Calculated properties

| Compound | Symmetry | Case | Method | Surface formation energy [J m-2] |
|---|---|---|---|---|
| (110) Pb4SSe4Sn surface | No. 87 | film thickness 13.5 Å | PET-MAD-S 1.6 (machine-learned potential) | 0.27 |